BeMnAl2O6 in Pna21 | HSE06 | V/N: 8 Å^3/atom
CsMgAlF6 in Imma, (101) surface, another cut | r²SCAN | γ_surf: 0.8 J/m^2
Mn3Ti2Zr3 in No. 160 | r²SCAN | mass density: 6.15 g/cc | decomposition energy ΔEd (compound minus competing phases): 29 meV per atom | cohesive energy of the solid: 4.58 eV per atom | D(EF): 0.87 per eV per atom
Co2GeTe5 in P63/mmc | r2SCAN+rVV10 | V/N: 24 Å^3/atom
vanadyl arsenate in No. 1 | DD-r2SCANH with spin-orbit coupling | calculated band-gap energy: 4.3 eV
CuMnLaGe2 in No. 119 | r²SCAN | V/N: 19 Å^3/atom
ZnSrTe2 in No. 31 | r²SCAN | V/N: 33 Å^3/atom
HfCaO in No. 156, non-spin-polarized | r²SCAN | V/N: 17 Å^3/atom
SrCs2Si4 in No. 198 | HSE06 | calculated band-gap energy: 2.4 eV
Zr2IrSn in P-1, no spin | r²SCAN | mass density: 9.73 g/cc | cohesive energy of the solid: 6.23 eV per atom | D(EF): 0.48 per eV per atom
AlScMnO4 in No. 160 | r2SCAN+U | calculated band-gap energy: 3.0 eV
Ti2Co3CuIn2 in Pn-3m | r²SCAN | magnetization M: 0.0 μ_B/atom
dicobalt silicide in No. 140, (211) slab | r²SCAN | γ_surf: 2.1 J/m^2
NiS in Fm-3m, (331) surface | r²SCAN | γ_surf: 1.1 J/m^2
MgZrSnO4 in Pc | r2SCAN+rVV10 | V/N: 14 Å^3/atom
La3NiAlS7 in P63 | r²SCAN | maximum local moment m_max: 1.39 Bohr magnetons | saturation magnetization: 0.00 T | FM stabilisation energy against the most favourable competing order: -31 meV per magnetic atom
Ac3BiS3 in R3c | r2SCAN+rVV10 | magnetization M: 0.0 μ_B/atom
ZrCoNi4 in P63mc | r²SCAN | bulk modulus: 191 GPa
VRuAl2O6 in No. 146 | r2SCAN+U | mass density: 5.33 g/cc | decomposition energy ΔEd (compound minus competing phases): 97 meV per atom
Co7Ni in Fm-3m | r²SCAN | rigidity modulus: 95 GPa | modulus of elasticity: 247 GPa
CrLiHB2O6 in No. 15 | r2SCAN+U | V/N: 7 Å^3/atom
WPtSe4 in No. 149 | rev-vdW-DF2 | formation energy per atom: -0.4 eV per atom
Al3Ga5As8 in No. 81 | r²SCAN | rigidity modulus: 47 GPa | modulus of elasticity: 115 GPa
ReSrO3 in No. 36 | HSE06 | calculated minimum direct band gap: 2.50 eV
A15 Nb3Te | r²SCAN | formation energy per atom: -0.2 eV per atom
Y3N in No. 12 | r²SCAN | calculated band-gap energy: 0.0 eV
MoMn2F7 in No. 4 | r2SCAN+U | formation energy per atom: -2.8 eV per atom
FeCo2Se3 in No. 11 | r2SCAN+rVV10 | maximum local moment m_max: 3.22 Bohr magnetons | saturation magnetization: 0.00 T | FM stabilisation energy against the most favourable competing order: -164 meV per magnetic atom
CuAcO2 in No. 166 | HSE06 | calculated minimum direct band gap: 3.87 eV
WRuIr2Pt in C2/m | r²SCAN | magnetization M: 0.0 μ_B/atom
MnCuSiO4 in No. 62 | r2SCAN+U | rigidity modulus: 44 GPa | modulus of elasticity: 115 GPa
Co6Ta6Si in No. 166 | PBEsol | V/N: 13 Å^3/atom